With optB88-vdW, we obtain for WMo3Se8 [Imm2] a theoretical direct band gap of 1.210 eV.

With MS2, we obtain for clausthalite (PbSe) a theoretical direct band gap of 0.398 eV. When it is measured, the smallest direct gap is 0.29 eV (rocksalt, 300 K).

Calculations on TaVCN [P-6] with SCAN (remark: doubtful: it includes the strain energy of another functional's geometry) yield a heat of formation of -0.65 eV/atom.

With PBE, we obtain for GaAl2AsSb2 [P3m1] a V/N of 27.9 Å3/atom.

With r2SCAN, we obtain for Ca6MgTl [R-3m] (+3% biaxial strain in the (0001) plane) a (0001) out-of-plane strain of -0.542 %.

With PBE, we obtain for ZrGeSi4N8 [Pm] (-3.6% biaxial strain in the (001) plane) an electron effective mass of 1.10 mₑ.

With WC, we obtain for ScInAl2O6 [R3] (-1.5% uniaxial strain along [0001]) an electron effective mass of 0.40 mₑ.

With PBE, we obtain for Ga3AlN2P2 [Cmm2] (+3.6% biaxial strain in the (001) plane) (remark: doubtful: the gap is so narrow that the bands may be crossed or inverted) a theoretical direct band gap of 0.035 eV.

With LDA, we obtain for Cd3SeTe2 [P-6m2] a density of states at the Fermi level of 0.336 states/eV per atom.

Calculations on WTiSe2Te2 [P3m1] with r2SCAN+rVV10 (remark: doubtful: it includes the strain energy of another functional's geometry) yield a heat of formation of -0.59 eV/atom.

With r2SCAN, we obtain for KInHf2O6 [P4/mmm] a length of lattice vector a of 4.067 Å, a lattice constant c of 8.087 Å, a calculated density of 7.533 g/cm3, a mean nearest-neighbour (NN) spacing of 2.177 Å, a shortest In–neighbor distance in the first coordination shell of 2.651 Å and a longest In bond length in the first coordination shell of 2.876 Å.

Calculations on VNbSiN [R3m] (at 3 GPa) with r2SCAN yield a mean density of states in a window of roughly ±0.2 eV centred on EF of 0.902 states/eV per atom and an average Fermi velocity of 3.064 10⁵ m/s.